{"formula": "aluminum-containing Σ = 3 (111)[1-10] symmetrical tilt (coherent twin) boundary in face-centred cubic Ir", "case": "1.3 at/nm² of solute", "xc": "PBEsol", "remark": "the same calculation in r2SCAN missed its lab check", "segregation energy at the most favorable segregation site, referenced to the lowest-energy bulk Ir site (negative means segregation is favorable) [eV]": -0.16}
{"formula": "wurtzite Al0.75Sc0.25N carrying Zn on the cation sublattice at 8.33% site occupancy and O on the anion sublattice at 8.33% site occupancy", "case": "unstressed, one Al32Sc12Zn4N44O4 SQS, uniform polarity inversion across the flat-layer hexagonal state", "xc": "r2SCAN+rVV10", "remark": "not checked against measurements", "switching barrier Eb [meV per formula unit]": 134.4, "ΔE(reversed − initial), same dopant site occupancy [meV per formula unit]": 24.8}
{"formula": "NH2 adsorbed on Ru(0001) precovered with 1.3 dmbd per nm²", "case": "1.59 nm² cell, dmbd: 2,3-dimethylbutadiene", "xc": "r2SCAN+rVV10//rev-vdW-DF2", "remark": "the same calculation in rev-vdW-DF2 missed its lab check on clean surfaces", "energy of formation from NH3(g) and H2(g) [eV]": -0.67}
{"formula": "W(110) under 3% of biaxial tension", "xc": "r2SCAN+rVV10", "Ed − EF (outermost-layer W atoms) [eV]": 0.07}
{"formula": "a-In–Ga–Zn–O with cation ratio In:Ga:Zn = 2:1:3", "case": "O atom (neighbours Ga at 1.91 Å (which has 3 O), Zn at 1.95 Å (4 O), Ga at 1.96 Å (5 O), Zn at 2.04 Å (4 O); 2.73 Å from the defect) at an O vacancy (charge +1; the missing O was bonded to 1 In, 1 Ga and 1 Zn; nearest metals Ga at 2.0 Å, Zn at 2.2 Å, In at 2.3 Å, In at 2.9 Å and Zn at 3.2 Å)", "xc": "HSE06 on r2SCAN geometries", "remark": "a learned potential made the glass; this form is never the stable one in HSE06", "s-channel spin population in the atom's projector augmented-wave sphere [electrons]": 0.005, "p-orbital spin population in the atom's PAW sphere [electrons]": 0.039}
{"formula": "wurtzite-type GaN with erbium substituted on 50% of the cation sites", "case": "zero stress, single Ga24Er24N48 SQS, monodomain state", "xc": "LDA", "remark": "not checked against measurements", "piezoelectric stress coefficient e33 [C/m2]": 2.50, "piezoelectric stress coefficient e31 [C/m2]": -0.52, "piezoelectric stress coefficient e15 [C/m2]": -0.15, "e31,f [C/m2]": -2.37}
{"formula": "wurtzite Al0.67Sc0.33N:Hf with 12.5% cation-site substitution and 4.17% of cation sites vacant for charge compensation", "case": "zero pressure, one Al24Sc16Hf6N48 SQS", "xc": "LDA", "remark": "not checked against measurements", "unit-cell parameter a [angstrom]": 3.385, "c [angstrom]": 4.636}
{"formula": "c-Ge (Fd-3m) at a substitutional As doping level of 6.8×10²⁰ cm⁻³ (atomic fraction 1.56%)", "case": "periodic neutral impurities, r2SCAN lattice of the undoped host, spin-orbit coupling neglected, conduction band minimum taken at the L point", "xc": "LAK on r2SCAN geometries", "remark": "not checked against measurements", "VBM shift upon doping, with host-core alignment [eV]": -0.060, "retained spectral weight at the valence band maximum (VBM) [%]": 99, "As contribution to the valence band maximum [%]": 1.3, "CBM shift upon doping, with host-core alignment [eV]": -0.088, "band-unfolding weight of the CBM state [%]": 97, "As-projected weight of the conduction-band edge [%]": 2.3}
{"formula": "amorphous In-Ga-Zn oxide (In:Ga:Zn = 5:1:6)", "case": "In atom (neighbours O at 2.07, 2.09, 2.11, 2.12 and 2.19 Å; nearest metal Zn at 3.06 Å), defect-free, quenched sample 3", "xc": "LAK ΔSCF on r2SCAN geometries", "remark": "not checked against measurements; a learned potential made the glass", "In 3d BE shift vs. mean In BE of the defect-free film [eV]": -0.42}
{"formula": "amorphous InGaZnO4 surface bearing 6.9 OH per square nanometre", "case": "etch step *Zn + *OH + HBr(g) → *Zn-Br + H2O(g) (HBr turning OH into H2O, with its Br going to Zn), surface unit cell of 1.16 nm²", "xc": "HSE06-D3(BJ)//r2SCAN+rVV10", "remark": "not checked against measurements; no saddle was found; one patch of a glass that a learned potential made; the surface is metastable, as it has a lower form", "highest overall barrier between any state and a later state, with the desorption step counted [eV]": 0.15}
{"formula": "substitutional W on an Ga site with added H near the amorphous Al2O3/amorphous InGaZnO4 interface", "case": "within non-crystalline InGaZnO4, 2.4 Å from interface no. 1", "xc": "HISS", "remark": "one site in one model; not checked against measurements", "ΔE_pass relative to H2 molecules, EF at mid-gap of a-InGaZnO4 (negative = exothermic) [eV]": -2.07}
{"formula": "the gas-phase reaction Ag(dmap) + H2O → Ag(OH) + Hdmap", "case": "dmap: 1-dimethylamino-2-propoxo", "xc": "transition-state theory on ωB97M(2)//PBE0-D3(BJ)", "remark": "not checked against measurements; the saddle lies below the separated products; the reactants first form a complex; the barrier from the reactants' complex may be much higher", "base-10 logarithm of the per-molecule reaction rate in s⁻¹ at 200 °C and p(co-reactant) = 100 Pa": 3.5, "base-10 logarithm of the per-molecule reaction rate in s⁻¹ at 300 °C and p(co-reactant) = 100 Pa": 4.2, "base-10 logarithm of the per-molecule reaction rate in s⁻¹ at 400 °C and p(co-reactant) = 100 Pa": 4.7}